Simulation summary

At the r²SCAN level, AlCr₂InO₈ in P-3m1, #164 shows a lowest optical phonon frequency at Γ (imaginary shown as negative) of -41.38 1/cm.

At the r²SCAN level, HgZn3Se4 in P-4m2 shows a lowest optical phonon frequency at Γ (imaginary shown as negative) of 26.71 1/cm.

According to GGA-PBEsol, MgNNi in P4/mmm, #123 has a lowest optical phonon frequency at Γ (imaginary shown as negative) of 220.1 1/cm.

According to PET-OMat-S (machine-learned potential), InBi3Se2Te4 in Imm2 has a lowest optical phonon frequency at Γ (imaginary shown as negative) of -59.12 1/cm.

At the PET-MAD-S 1.6 (machine-learned potential) level, Ta3Ru3Ga2 in R3m shows a lowest optical phonon frequency at Γ (imaginary shown as negative) of 84.37 1/cm.

According to HSE06, FeHf₂In in P4/mmm, #123 has a lowest optical phonon frequency at Γ (imaginary shown as negative) of 67.72 1/cm.

According to GGA-PBEsol, Ta₅V₄W in P4/mmm, #123 has a lowest optical phonon frequency at Γ (imaginary shown as negative) of 35.84 1/cm.

At the PET-OMat-S (machine-learned potential) level, Al₃As₇Ga₂In₂ in R3m, #160 shows a lowest optical phonon frequency at Γ (imaginary shown as negative) of 29.34 1/cm.

According to MEAM (force field), Al₅Co₂Ni in R-3m, #166 has a lowest optical phonon frequency at Γ (imaginary shown as negative) of 62.93 1/cm.

At the HSE06 level, AlNO₈Sc₄Si in P2₁/c, #14 shows a lowest optical phonon frequency at Γ (imaginary shown as negative) of 86.28 1/cm.

According to SevenNet-0 (machine-learned potential), CrMg₂O₆Sc in C2/m, #12 has a lowest optical phonon frequency at Γ (imaginary shown as negative) of -50.31 1/cm.

At the MACE-MPA-0 (machine-learned potential) level, VRe2 in Fd-3m shows a lowest optical phonon frequency at Γ (imaginary shown as negative) of -39.05 1/cm.

According to PET-OMat-S (machine-learned potential), Li₂MnScSe₄ in P2/m, #10 has a lowest optical phonon frequency at Γ (imaginary shown as negative) of 14.92 1/cm.

According to GGA-PBEsol, AlTe₆Ti₃ in R-3, #148 has a lowest optical phonon frequency at Γ (imaginary shown as negative) of 52.75 1/cm.

At the MACE-MPA-0 (machine-learned potential) level, V2Cu in Fmmm shows a lowest optical phonon frequency at Γ (imaginary shown as negative) of 104.7 1/cm.

According to r2SCAN+D3(BJ), C₁₈H₁₂N₂S₂ in P-1, #2 has a lowest optical phonon frequency at Γ (imaginary shown as negative) of 45.15 1/cm.

At the MACE-MPA-0 (machine-learned potential) level, cubic Laves phase Al₂Y shows a lowest optical phonon frequency at Γ (imaginary shown as negative) of 113.9 1/cm.

According to r²SCAN, AlAuCd₂Te₄ in I-42m, #121 has a lowest optical phonon frequency at Γ (imaginary shown as negative) of 23.52 1/cm.

According to GGA-PBEsol, MgO₆Sc₂Sn in R3, #146 has a lowest optical phonon frequency at Γ (imaginary shown as negative) of 187.3 1/cm, an average high-frequency dielectric constant of 4.348, a direction-averaged n(0) of 2.085 and an optical anisotropy Δn (n_e − n_o) of -0.059.

According to GGA-PBEsol, Ga₅Ni₂Sr in Immm, #71 has a lowest optical phonon frequency at Γ (imaginary shown as negative) of 57.33 1/cm.

At the HSE06 level, CoGa₄La₂Ru₃ in P-4m2, #115 shows a lowest optical phonon frequency at Γ (imaginary shown as negative) of 55.26 1/cm.

According to SG4, Hg₃MgSTe₃ in R3m, #160 has a lowest optical phonon frequency at Γ (imaginary shown as negative) of 14.59 1/cm.

At the MACE-MPA-0 (machine-learned potential) level, Ce₂H₄Se in R-3m, #166 shows a lowest optical phonon frequency at Γ (imaginary shown as negative) of 84.05 1/cm.

According to PET-OMat-S (machine-learned potential), NbPb₆V₂ in C222, #21 has a lowest optical phonon frequency at Γ (imaginary shown as negative) of 16.50 1/cm.